Calculated properties

Task: estimate the DFT (PBEsol) result for VCuI2F [C2/m].
Answer: shortest distance from V to its first shell of neighbours 1.986 Å and longest distance from V to its first shell of neighbours 1.986 Å

Q: What does DFT (PBEsol) give for TiV3O8 [P2/m]?
A: The shortest distance from V to its first shell of neighbours is 1.880 Å and the longest distance from V to its first shell of neighbours is 1.962 Å.

Q: What does DFT (PBEsol) give for ScVMo2 [P2/m]?
A: The shortest distance from V to its first shell of neighbours is 2.622 Å and the longest distance from V to its first shell of neighbours is 3.186 Å.

Task: estimate the DFT (PBE) result for WVO4 [P2/m].
Answer: shortest distance from V to its first shell of neighbours 1.981 Å and longest distance from V to its first shell of neighbours 2.000 Å

Task: estimate the PBE+D3(BJ) result for VPtTe4 [P2/m].
Answer: shortest distance from V to its first shell of neighbours 2.686 Å and longest distance from V to its first shell of neighbours 2.715 Å